DFT results

We ran PET-OMat-S (machine-learned potential) on CoW [Pmma, #51] and found that its E$_{form}$ is 0.05 eV atom⁻¹.

When rocksalt yttrium monoselenide [Fm-3m, #225] (-1% biaxial strain in the (001) plane) is calculated with r2SCAN+rVV10, the calculated band gap is 0.00 eV. Experiment gives unstrained YSe (Fm-3m) a band gap of 0 eV (a metal, no gap).

We ran r2SCAN+SOC on GeSb$_2$SeTe$_3$ [Imm2, #44] and found that its V/N is 32.0 A^3/atom.

When ordered In$_{0.5}$Al$_{0.5}$Sb [Cm, #8] (-2% uniaxial strain along [001]) is calculated with MACE-MPA-0 (machine-learned potential), the total energy per atom referenced to zero strain is 2.030 meV/atom and the σ$_{uniaxial}$ (tensile > 0) is -0.975 GPa.

We ran optB88-vdW on Sn$_3$TeSe$_5$ [P3m1, #156] (on the lattice of Pt3TeSe5) and found that its density of electronic states g(E) within roughly 0.2 eV on either side of the Fermi level is 0.288 states/eV per atom.

We ran rVV10 on GeBiSbTe4 [No. 160] ((0001)-plane biaxial strain: +1.6%, cell clamped out of plane) and found that its total energy per atom referenced to zero strain is 4.602 meV/atom and its mean in-plane stress (negative in compression) is 1.349 GPa.

When HfWSi$_2$ [P4/mmm, #123] is calculated with PW91, the density of electronic states g(E) within roughly 0.2 eV on either side of the Fermi level is 0.616 states/eV per atom and the avg. Fermi velocity v$_F$ is 3.880 10⁵ m/s.

When CsCl-type cesium iodide is calculated with PBEsol+SOC, the harmonic average of the effective mass of holes over crystal directions is 0.798 m_e.